Calculated properties

At the HSE level, Ge2Al3GaO8 [P1] (remark: doubtful: it includes the strain energy of another functional's geometry) shows a GeGa$_2$O$_4$–GeAl$_2$O$_4$ mixing energy (Ama2 endmembers as reference) of 1.392 meV atom⁻¹.